Formula & Space group & Theory & Result \\
\hline
Ba3Bi2P4 & C2/c & PET-OMAD-S+D3(BJ) (machine-learned potential) & average volume per atom 30 Å^3/atom \\
trigonal HfTiZr2S8 & P-3m1 & HSE06 & theoretical lowest direct band-gap energy E_dir 1.308 eV \\